Calculated properties

diamond cubic Si (Fd-3m), S on Si's site next to Te on Si's site, net spin 1 μB at charge +1 and 0 μB at charge 0 | r2SCAN meta-GGA (remark: depends on the cell's size; this method missed its lab check) | transition level above valence band (+1/0): 0.71 eV | transition level below conduction band (+1/0): 0.06 eV
a single W adatom on Al(111) with Pt in a quarter of its top layer | RPBE (remark: not checked against measurements; the search for paths was incomplete; a lower site may have been missed; the adatom is metastable, as it's lower once it enters or rearranges the surface; it may sink or react before it hops; a saddle lies slightly off the traced path; the added element's arrangement is assumed) | barrier for exchange with a surface atom: 0.015 eV
an O vacancy near the interface of HfO2/SiO2 on Si(001), 0.9 Å into the amorphous HfO2 from interface 3, the second interface of SiO2 with HfO2, at a site bonded to 2 Hf + 1 Si | r2SCAN meta-GGA (remark: one site in one model; shallow levels aren't counted; includes a wider rearrangement of the stack; its rebonding leaves an atom further out short of a bond; a lower structure may be missing) | stable charge with the Fermi level at the VBM of Si: 2 e | stable charge with the Fermi level at the CBM of Si: 0.00 e
alpha-quartz SiO2 (P3_221, #154), defect pair of substitutional S on the O site and a H interstitial, total spin moment of 1 μB in the 0 charge state and 0 μB in the -1 charge state, with a metastable structure in the -1 charge state | HSE06 hybrid DFT (remark: one charge is never the lowest (negative U)) | transition level above valence band (0/-1): 4.76 eV | transition level below conduction band (0/-1): 3.07 eV
reaction Mo(C6H6)2(g) + 8/3 SiH3Cl(g) → MoSi2(s) + 2 C6H6(g) + 2/3 SiCl4(g) + 4 H2(g) | RPBE//rev-vdW-DF2 (remark: this method missed its lab check, putting depositions too far uphill) | electronic reaction energy: -3.24 eV | reaction free energy with each gas at 1 bar (200 °C): -4.85 eV | reaction free energy with each gas at 1 bar (300 °C): -5.16 eV | reaction free energy with each gas at 1 bar (400 °C): -5.47 eV
amorphous InGaZnO_x (In/Ga/Zn molar ratio 5/1/6), O atom (bonded to 2 In and 1 Zn; 3.95 Å from the defect) at interstitial H (charge -1; as H on metal; nearest metals Zn at 1.7 Å, In at 1.9 Å, Zn at 2.2 Å, Zn at 3.3 Å and Zn at 3.3 Å) | r2SCAN meta-GGA (remark: such values missed their lab check; a learned potential made the glass; usually not the lowest form at this charge) | quadrupole coupling C_Q of ¹⁷O: 3.18 MHz | field-gradient asymmetry η: 0.42
gaseous BPhCl2⁺, doublet, cation of: dichloro(phenyl)borane | ωB97X-D3(BJ) | zero-point energy: 2.599 eV
gaseous VCp(OH), name: (cyclopentadienyl)(hydroxo)vanadium | r2SCAN-D4//ωB97X-D3(BJ) (remark: not checked against measurements) | vertical ionization energy: 7.07 eV | adiabatic ionization energy: 6.92 eV
SiCl4* → SiCl3* + Cl* step on Ni-terminated δ-Ni2Si(100), indexed with b < a < c, at an Si precoverage of 13.4 nm⁻², A = 1.05 nm² | optB88-vdW//rev-vdW-DF2 (remark: the same calculation in rev-vdW-DF2 missed its lab check on clean surfaces' barriers; the surface itself rearranges; the saddle is mainly another motion than the bond's breaking) | reverse activation barrier from the separately adsorbed products: 2.00 eV
(-111) facet of monoclinic HfO2 hydroxylated to 2.3 terminal and 2.3 bridging OH sites per nm², band of the Hf-Cl stretch of Cl bonded to Hf (2 modes per cell) at the reacting site after the step O-HfCl3* + H2O → O-HfCl2(OH)* + HCl (earlier: HfCl4 binds at O-H and loses Cl as HCl), simulation cell of 1.3 nm² | GGA-PBEsol (remark: not checked against measurements; the product may have lower forms; less sure, as it couples to atoms that were held) | infrared intensity (per cell, field normal to the surface): 17 km/mol
gaseous MoHF4, name: tetrafluorohydridomolybdenum | G0W0@ωB97X-D3(BJ)//ωB97X-D3(BJ) (remark: not checked against measurements) | binding energy of occupied level 13 (counted from the highest, with levels of like energy grouped): 18.6 eV | binding energy of occupied level 14 (counted from the highest, with levels of like energy grouped): 35.6 eV | binding energy of occupied level 15 (counted from the highest, with levels of like energy grouped): 36.4 eV | binding energy of occupied level 16 (counted from the highest, with levels of like energy grouped): 37.1 eV | binding energy of occupied level 17 (counted from the highest, with levels of like energy grouped): 37.8 eV
beta-Si3N4 (P63/m), B on Si's site next to Hf on Si's site, charge 0, spin 1/2, about Cs symmetry, nucleus: N with 1 B at 1.56 Å and 2 Si at 1.73 to 1.74 Å, 2.5 Å from the atom with the most spin, mean of 2 alike | DD-PBE0 on HSE06 geometries | isotropic ¹⁴N hyperfine coupling a: 4.85 MHz | axial ¹⁴N hyperfine coupling b (A∥ = a + 2b): 2.67 MHz | quadrupole coupling eQVzz/h of ¹⁴N: -2.46 MHz | net spin on the atom (in its Voronoi cell): 0.045 electrons